DFT results

Calculations on the reaction Zr(CH3)2(Cp)* → Zr(CH3)2* + (Cp)* on Si-terminated ZrSi2(021) (axes c < a < b) with RPBE//rev-vdW-DF2 (remark: only an estimate, as no saddle converged) yield an activation barrier relative to the adsorbed reactant of 2.06 eV.
Calculations on the reaction Ni(dmap)2* → Ni(dmap)* + dmap* on Al/Ni-terminated NiAl(110) precovered with 1.8 dmap per nm² (1.64 nm² cell, dmap: 1-dimethylamino-2-propoxide) with optB88-vdW//rev-vdW-DF2 (remark: the same calculation in rev-vdW-DF2 missed its lab check on clean surfaces' barriers; the layer rearranges into a higher form than its reference, and a lower one may exist; the search may have missed a lower arrangement of the layer; the clean surface was searched harder than the layer; DFT didn't follow the whole path; it binds differently on the clean surface; the clean surface's value is doubtful) yield a transition-state destabilisation relative to the clean surface, both energies referenced to the gas (positive = less stable) of 1.32 eV.
Calculations on the etch step (*O)3SiF + HF(g) + H2O(g) → (*O)2SiF2 + *OH + H2O(g) (HF breaking the Si-O back bond, with H2O as the proton's relay; biaxially strained by +4%) on hydroxylated α-cristobalite SiO₂(101) with 4.9 single silanols per nm² (lateral cell area of 1.76 nm²) with HSE06-D3(BJ)//r2SCAN+rVV10 (remark: r2SCAN+rVV10 missed its lab check on barriers) yield an activation energy from the adsorbed state of 1.18 eV, an apparent activation barrier relative to the separated reactants of -0.15 eV, an activation energy of the reverse reaction, measured from the adsorbed products of 0.68 eV and an overall activation energy with desorption included, taken as the largest climb from any state to a later one of 1.18 eV.
Calculations on a pair of substitutional manganese atoms on the Ru sublattice of ruthenium (space group P6₃/mmc) (AFM pair configuration, d = 2.71 Å vs 2.71 Å on the ideal lattice, 4 host neighbors in common, 96-site cell) with r2SCAN yield a change in relaxation volume upon pair formation of 0.1 Å3, a max. displacement of a matrix atom of 0.02 Å, a net Bader charge of manganese of 0.65 e, a closest Mn-Ru contact of 2.64 Å and a Mn off-site displacement of 0.01 Å.